Calculated properties

Formula  System  Functional  Remark  Result
α-cristobalite SiO2(101) with single silanols (one OH per surface Si) at 4.9 per nm²  reaction O-Hf(NEtMe)3* + OH → O-Hf(NEtMe)2(NMeCHMe)* + H2O (hydrogen abstraction by a radical; following O-H* + Hf(NEtMe)4 → O-Hf(NEtMe)3* + HNEtMe; the grafted Hf is bonded to one O and one OH of the surface), A = 1.63 nm² per surface cell  HSE06-D3(BJ)//r2SCAN+rVV10  not checked against measurements  reaction energy from separated reactants to separated products -1.27 eV
the reaction COH* → OH* + C* on Si-terminated C49-TiSi2(021) (axes a < c < b)  -  r2SCAN+rVV10//rev-vdW-DF2  not checked against measurements  reaction energy at infinite separation of the adsorbed species -2.14 eV
reaction Rh(EtCp)(chd)* + O* → Rh(EtCp)* + cyclo[CH(O)CHCH2CH2CHCH]* on Rh(211)  chd: 1,3-cyclohexadiene  RPBE//rev-vdW-DF2  this method puts whole depositions too far uphill  reaction energy at infinite separation of the adsorbed species -0.58 eV
CHC* → CH* + C* on Ru(10-11)  -  RPBE//rev-vdW-DF2  not checked against measurements  reaction energy at infinite separation of the adsorbed species -0.96 eV
N2* → 2 N* on B-precovered Mo(110) (23.2 B/nm²)  in-plane cell area 1.12 nm²  optB88-vdW//rev-vdW-DF2  not checked against measurements  reaction energy at infinite separation of the adsorbed species -2.27 eV
Mo native oxide, modeled as a-MoO3 with 4.1 OH/nm²  reaction OH* + Hacac → acac* + H2O (Hacac = acetylacetone (enol)), A = 1.46 nm² per cell  HSE06-D3(BJ)//r2SCAN+rVV10  not checked against measurements; one patch of a glass that a learned potential made  E(adsorbed products) − E(separated reactants) -0.56 eV; reaction energy from the separated reactants to the separated products 0.66 eV; overall reaction energy, separated reactants to separated products (annealed surface) -0.20 eV; byproduct desorption energy, E_des 1.22 eV
cyclo[CH(O)CHCHCHCHCHCHCH]* + O* → cyclo[C(O)CHCHCHCHCHCHCH]* + OH* on Cu(111)  -  optB88-vdW//rev-vdW-DF2  not checked against measurements  reaction energy at infinite separation of the adsorbed species -1.05 eV
bare TiN(100)  reaction Mo(C6H6)2 → C12H11Mo* + H* (by C-H scission, on the surface's metal atoms) at a full inhibitor layer of bis(dimethylamino)dimethylsilane (bound by SiMe2(NMe2)2 → SiC4H12N* + C2H6N*; 1.1 per nm²), 1.78 nm² cell  optB88-vdW//r2SCAN+rVV10  not checked against measurements; a structure isn't fully relaxed  E(adsorbed products) − E(separated reactants) 0.80 eV
reaction cyclo[C(CHCH3)CHCHCHCH]* → cyclo[C(CH)CHCHCHCH]* + CH3* on Ni-terminated δ-Ni2Si(100) (axes b < a < c)  -  r2SCAN+rVV10//rev-vdW-DF2  not checked against measurements  reaction energy at infinite separation of the adsorbed species 0.56 eV
amorphous Al2O3 surface bearing 7.2 OH groups per nm²  reaction Mo(CO)6 → Mo(CO)5* + CO at a full inhibitor layer of (dimethylamino)dimethyl(octyl)silane (bound by SiMe2(nOct)(NMe2) + H* → SiC10H23* + C2H7N; 2.7 per nm²), less one molecule per cell,, A = 1.11 nm² per cell  ωB97M-V//r2SCAN+rVV10  not checked against measurements; one patch of a glass that a learned potential made; the separated products may be too high; the slab has a lower form  reaction energy from the separated reactants to the separated products 0.72 eV
hydroxylated rutile SnO2(110), with 4.7 terminal OH and 4.7 bridging OH per nm²  reaction O-H* + HfCl4 → O-HfCl3* + HCl (first ligand exchange), 1.29 nm² cell  rev-vdW-DF2//r2SCAN+rVV10  not checked against measurements; sensitive to the slab's thickness  reaction energy from separated reactants to separated products -0.49 eV; E_rxn with the gaseous product still adsorbed, relative to the separated reactants -0.86 eV; E_des (product) 0.37 eV
the reaction CC(CF3)O* → CF3CO* + C* on Ir(211)  -  optB88-vdW//rev-vdW-DF2  not checked against measurements  reaction energy at infinite separation of the adsorbed species -0.30 eV
clean W(110)  reaction [C4H10N]* + MoCl5 → Cl* + [C4H10N]MoCl4 at a full inhibitor layer of butylamine (bound by BuNH2 → C4H10N* + ½ H2; 6.1 per nm²), A = 1.48 nm² per cell  optB88-vdW//r2SCAN+rVV10  not checked against measurements; other bonds change too  E(adsorbed products) − E(separated reactants) -0.07 eV; reaction energy from the separated reactants to the separated products 0.50 eV
H/Si(110) surface, H-covered everywhere but the reaction site  reaction Br* + H* → HBr(g) (recombinative desorption) at two bonded surface atoms (Ge-Br and Ge-H), A = 1.25 nm² per surface cell  r2SCAN+rVV10  not checked against measurements  reaction energy to the separated products 2.37 eV; surface reaction energy excluding product desorption 2.02 eV; E_des (product) 0.34 eV
clean Co(0001)  reaction HfCl4 → HfCl3* + Cl* at a full inhibitor layer of butanethiol (bound by BuSH → C4H9S* + ½ H2; 6.1 per nm²), less one molecule per cell,, A = 1.47 nm² per cell  optB88-vdW//r2SCAN+rVV10  not checked against measurements  E(adsorbed products) − E(separated reactants) -0.29 eV
the reaction CH3CH(CH)NCHCNC(CH2)CH2* → CH3CH(C)NCHCNC(CH2)CH2* + H* on Ni(111)  -  r2SCAN+rVV10//rev-vdW-DF2  not checked against measurements; its magnetic state may differ from rev-vdW-DF2's  reaction energy at infinite separation of the adsorbed species 0.04 eV
reaction Rh(acac)* → Rh* + acac* on Al/Rh-terminated RhAl(110)  acac: acetylacetonate  r2SCAN+rVV10//rev-vdW-DF2  this method puts whole depositions too far uphill  reaction energy at infinite separation of the adsorbed species 0.33 eV
loss of hydrogen to the surface, cyclo[CH2CH2CH2CH2CHCH]* → cyclo[CH2CH2CH2CHCHCH]* + H*, on Ru/Si-terminated CsCl-type RuSi(110)  -  r2SCAN+rVV10//rev-vdW-DF2  not checked against measurements  reaction energy at infinite separation of the adsorbed species 0.36 eV
the reaction AlH(CH3)2* → Al(CH3)2* + H* on Al-terminated Al3Ta(110)  -  optB88-vdW//rev-vdW-DF2  this method puts whole depositions too far uphill  reaction energy at infinite separation of the adsorbed species 0.65 eV